At the DFT (r2SCAN) level, BaLa₂MgRu in P4/mmm shows a states at the Fermi level per eV per atom of its element (Ba 5d) of 1.06, a states at the Fermi level per eV per atom of its element (La 5d) of 0.60, a states at the Fermi level per eV per atom of its element (La 4f) of 0.067 and a states at the Fermi level per eV per atom of its element (Ru 4d) of 0.29. According to DFT (r2SCAN), MnCo₃H₄ in Pm3̄m has a states at the Fermi level per eV per atom of its element (Mn 3d) of 0.24, a states at the Fermi level per eV per atom of its element (Co 3d) of 0.45 and a states at the Fermi level per eV per atom of its element (H 1s) of 0.042. At the DFT (r2SCAN) level, Sc₃PtAu₂ in P4/mmm shows a states at the Fermi level per eV per atom of its element (Sc 3d) of 0.67, a states at the Fermi level per eV per atom of its element (Pt 5d) of 0.23 and a states at the Fermi level per eV per atom of its element (Au 5d) of 0.093. According to DFT (r2SCAN), La2PdPt4As3 in P-4m2 has a states at the Fermi level per eV per atom of its element (La 5d) of 0.48, a states at the Fermi level per eV per atom of its element (La 4f) of 0.10, a states at the Fermi level per eV per atom of its element (Pd 4d) of 0.32, a states at the Fermi level per eV per atom of its element (Pt 5d) of 0.42, a states at the Fermi level per eV per atom of its element (As 4s) of 0.052 and a states at the Fermi level per eV per atom of its element (As 4p) of 0.39. According to DFT (r2SCAN), La₂MnRh₃P₄ in P4̄m2 has a states at the Fermi level per eV per atom of its element (La 5d) of 0.32, a states at the Fermi level per eV per atom of its element (La 4f) of 0.074, a states at the Fermi level per eV per atom of its element (Mn 3d) of 0.44, a states at the Fermi level per eV per atom of its element (Rh 4d) of 0.38 and a states at the Fermi level per eV per atom of its element (P 3p) of 0.22. At the DFT (r2SCAN) level, CuCrTiS4 in Ima2 shows a states at the Fermi level per eV per atom of its element (Cu 3d) of 0.029, a states at the Fermi level per eV per atom of its element (Cr 3d) of 0.006, a states at the Fermi level per eV per atom of its element (Ti 3d) of 0.075 and a states at the Fermi level per eV per atom of its element (S 3p) of 0.019. At the DFT (r2SCAN) level, Mg6Ag3Zn in P21/m shows a states at the Fermi level per eV per atom of its element (Ag 4d) of 0.022 and a states at the Fermi level per eV per atom of its element (Zn 3d) of 0.003. At the DFT (r2SCAN) level, Ba₈Pt₅ in Amm2 shows a states at the Fermi level per eV per atom of its element (Ba 5d) of 0.47 and a states at the Fermi level per eV per atom of its element (Pt 5d) of 0.065. According to DFT (r2SCAN), Ba₃BiTe₂O₉ in P3̄m1 has a states at the Fermi level per eV per atom of its element (Ba 5d) of 0.008, a states at the Fermi level per eV per atom of its element (Bi 6s) of 0.017, a states at the Fermi level per eV per atom of its element (Bi 6p) of 0.17, a states at the Fermi level per eV per atom of its element (Te 5s) of 0.17, a states at the Fermi level per eV per atom of its element (Te 5p) of 0.072 and a states at the Fermi level per eV per atom of its element (O 2p) of 0.076. According to DFT (r2SCAN), L11 PdAg in R3̄m has a states at the Fermi level per eV per atom of its element (Pd 4d) of 0.72 and a states at the Fermi level per eV per atom of its element (Ag 4d) of 0.035. According to DFT (r2SCAN), PdAuZn₄ in C2/m has a states at the Fermi level per eV per atom of its element (Pd 4d) of 0.24, a states at the Fermi level per eV per atom of its element (Au 5d) of 0.10 and a states at the Fermi level per eV per atom of its element (Zn 3d) of 0.007. According to DFT (r2SCAN), Sc₃Hf₂Zn₃ in Immm has a states at the Fermi level per eV per atom of its element (Sc 3d) of 0.85, a states at the Fermi level per eV per atom of its element (Hf 5d) of 0.60 and a states at the Fermi level per eV per atom of its element (Zn 3d) of 0.013. According to DFT (r2SCAN), La₄Cu₃In in Pmm2 has a states at the Fermi level per eV per atom of its element (La 5d) of 1.07, a states at the Fermi level per eV per atom of its element (La 4f) of 0.11, a states at the Fermi level per eV per atom of its element (Cu 3d) of 0.083, a states at the Fermi level per eV per atom of its element (In 5s) of 0.016 and a states at the Fermi level per eV per atom of its element (In 5p) of 0.39. According to DFT (r2SCAN), Pd₄InBi in C2/m has a states at the Fermi level per eV per atom of its element (Pd 4d) of 0.27, a states at the Fermi level per eV per atom of its element (In 5s) of 0.16, a states at the Fermi level per eV per atom of its element (In 5p) of 0.31, a states at the Fermi level per eV per atom of its element (Bi 6s) of 0.081 and a states at the Fermi level per eV per atom of its element (Bi 6p) of 0.47. At the DFT (r2SCAN) level, NiRh3In4 in I4/mmm shows a states at the Fermi level per eV per atom of its element (Ni 3d) of 0.60, a states at the Fermi level per eV per atom of its element (Rh 4d) of 0.76, a states at the Fermi level per eV per atom of its element (In 5s) of 0.030 and a states at the Fermi level per eV per atom of its element (In 5p) of 0.25. According to DFT (r2SCAN), CeTcAsN in P4/nmm has a states at the Fermi level per eV per atom of its element (Ce 5d) of 0.037, a states at the Fermi level per eV per atom of its element (Ce 4f) of 0.18, a states at the Fermi level per eV per atom of its element (Tc 4d) of 0.99, a states at the Fermi level per eV per atom of its element (As 4s) of 0.003, a states at the Fermi level per eV per atom of its element (As 4p) of 0.072 and a states at the Fermi level per eV per atom of its element (N 2p) of 0.009.